First-principles data

r2SCAN gives Zn substituting for Ru at the Σ5 (310)[001] symmetric tilt grain boundary in CsCl-type RuAl (substituting for Ru 0.6 Å from the boundary plane, one solute atom per 0.84 nm²) (remark: not checked against measurements) a segregation energy relative to a substitutional site in bulk RuAl (negative = favorable segregation) of 0.41 eV.